DFT results

formula & symmetry & case & observed & method & remark & net moment [μB/atom] \\
\hline
D019 Ni$_{3}$In & - & at 4 GPa & - & DFT (LDA) & - & 0.1 \\
Mn$_{2}$InTaO$_{6}$ (manganese indium tantalum oxide) & R3 & - & - & DFT-HSE06 & - & 0.0 \\
Cu1 Fe1 O3 Se1 Sr2 & P4/nmm & keeping the Ca$_{2}$CuFeO$_{3}$Se lattice & - & optPBE-vdW & - & 0.5 \\
MnSi2 & Fm-3m & - & - & OFR2 & - & 0.6 \\
intermetallic Co$_{4}$NiCu & P$\bar{6}$ & - & - & vdW-DF2 & - & 1.1 \\
intermetallic Co$_{3}$Pd$_{2}$Pt$_{3}$ & P3m1 & - & - & DFT-PBEsol & - & 0.9 \\
ZrNb$_{3}$CrN$_{5}$ (zirconium niobium chromium nitride) & R3m & - & - & DFT-r2SCAN & - & 0.2 \\
intermetallic Co$_{5}$Ni$_{3}$Pt$_{2}$ & Amm2 & - & - & DFT-HSE06 & - & 1.3 \\
Co3CuAl2 & P3m1 & at 1.5 GPa & - & v2-sregTM & - & 0.7 \\
intermetallic SrMnSn & P4/nmm & at 1 GPa & - & DFT-HSE06 & - & 0.0 \\
Cs$_{2}$NaVI$_{6}$ (cesium sodium vanadium iodide) & P$\bar{3}$m1 & - & - & r²SCAN+SOC & - & 0.2 \\
intermetallic Fe$_{4}$Ni$_{2}$ZnGa & P$\bar{4}$m2 & - & - & DFT-r2SCAN & - & 1.3 \\
intermetallic NpCo$_{2}$ & Fd$\bar{3}$m & +0.75% (001) biaxial strain & - & DFT-PBEsol & - & 0.0 \\
intermetallic Fe$_{4}$Pt$_{4}$Ni & I4/mmm & at 16 GPa & - & DFT-PBEsol & - & 1.4 \\
KCr2F7 & Cmmm, orthorhombic & using the KTi2F7 cell parameters & - & HSE12s & - & 0.6 \\
intermetallic CoPd$_{4}$Ni$_{2}$Fe & P4mm & - & - & DFT-r2SCAN & - & 1.0 \\
B1 C1 Fe1 Zr1 & P4/nmm & - & - & MS2 & not the ground state & 0.3 \\
Fe5Si & P-62m & on the lattice of Ni5Si & - & MVS & - & 2.1 \\
intermetallic Ti$_{2}$MnAu$_{9}$ & P4/mmm & - & - & optPBE-vdW & - & 0.7 \\
Zr$_{2}$VCr$_{2}$N$_{5}$ (zirconium vanadium chromium nitride) & R3m & keeping the Ti$_{2}$VCr$_{2}$N$_{5}$ lattice & - & DFT-PBEsol & - & 0.4 \\
intermetallic Fe$_{2}$Co$_{3}$Ga & P$\bar{3}$m1 & - & - & DFT (LDA) & - & 1.5 \\
TiMnO4 & P21/c & +2% biaxial strain in the (001) plane & - & DFT-HSE06 & - & 0.0 \\
TiMn2Ga5 & I4/mmm & - & - & DFT-r2SCAN & - & 0.7 \\
intermetallic UAuGa & P6$_{3}$/mmc & - & - & PBEsol+SOC & - & 0.8 \\
FePtO$_{4}$ (iron platinum oxide) & Imm2 & - & - & DFT-r2SCAN & - & 0.0 \\
LaFeO3 & Pm-3m & - & LaFeO3 (orthorhombic perovskite, Pnma): saturation moment per atom 0.0088 μB (single crystal, in a saturating field, weak ferromagnetic moment of canted antiferromagnet, bulk) & WC & - & 0.6 \\
NiCo$_{6}$Ge (nickel cobalt germanide) & P$\bar{6}$m2 & - & - & DFT-r2SCAN & - & 1.4 \\
VF$_{3}$ (vanadium fluoride) & Pm$\bar{3}$m & - & - & LDA+U & - & 0.5 \\
C1 Mn2 & C2/m & ↑↓↑↓ spin order & - & DFT-HSE06 & - & 0.0 \\
W$_{2}$MoVTe$_{8}$ (tungsten molybdenum vanadium telluride) & P3m1 & under biaxial strain of +1.5% in the (0001) plane, other dimensions fixed & - & r²SCAN+rVV10 & - & 0.1 \\
intermetallic MnNi$_{7}$ & Cmmm & - & - & DFT-r2SCAN & - & 1.0 \\
ferberite (FeWO$_{4}$) & - & +0.75% (001) biaxial strain & - & DFT-r2SCAN & - & 0.7 \\